r²SCAN+rVV10 run on Nb5Ge3 in I4/mcm, (112) surface finished: surface formation energy = 2.30 J m⁻²
r²SCAN run on ZrNbAg in P4/nmm finished: atomic volume = 19.2 Å^3/atom
r²SCAN run on Heusler AlZrCu2 (110) surface in Fm-3m finished: surface formation energy = 1.89 J m⁻²
r²SCANh run on CaZn7O16 in R-3 finished: density ρ = 5.24 g/cm3, energy above the convex hull of competing phases = 219 meV/atom
TASK run on Ra4OF6 in P4_2/nmc finished: calculated Eg^dir − Eg (TASK) = 0.00 eV
HSE run on MoEr2O6 in C2/c finished: ΔEf = -3.04 eV atom⁻¹
r²SCAN+rVV10 run on Pd5Hf in Cmmm finished: density ρ = 12.81 g/cm3, energy above the convex hull of competing phases = -15 meV/atom, energy of cohesion = 5.47 eV atom⁻¹, total density of states (TDOS) at EF = 0.30 per eV per atom
HSE06+D3 run on β-GeSe2 finished: atomic volume = 27.7 Å^3/atom
r²SCAN run on LiGeSbTe3 (010) surface in P1 finished: surface formation energy = 0.28 J m⁻²
r²SCAN run on Ga16Co7Ti6 (103) surface in I4/mmm finished: surface formation energy = 1.64 J m⁻²
r²SCAN run on AgZn2GaS4 in I-42m finished: optical dielectric constant calculated with r2SCAN = 5.85
r²SCAN run on Zn2Ir2B in Cmcm finished: magnetization M = 0.00 μ_B/atom
r²SCAN run on VTa5C6 in C2/m finished: density ρ = 13.09 g/cm3, energy above the convex hull of competing phases = 19 meV/atom, energy of cohesion = 8.17 eV atom⁻¹, total density of states (TDOS) at EF = 0.30 per eV per atom
r²SCAN run on Mn13Ge2 in P-1 finished: crystal elongation from the Wulff construction = 1.11, equilibrium morphology flatness = 1.02, percentage area of the main crystallographic form in the equilibrium habit = 15 %, weighted surface energy γ̄ (Wulff shape) = 1.445 J m⁻², energy of formation of a 5 nm nanocrystal = 0.133 eV atom⁻¹
r²SCAN+rVV10 run on CaB4 (201) surface in P4/mbm finished: WF = 3.16 eV
r²SCAN+rVV10 run on CaAu2In in Fm-3m, (331) surface finished: WF = 3.84 eV